Nb2Os [P-3m1] by MACE-MPA-0 (machine-learned potential) -> average volume per atom 16.7 Å³ per atom
CaSeO4 [I4_1/amd] by r2SCAN+rVV10 -> theoretical band gap 4.50 eV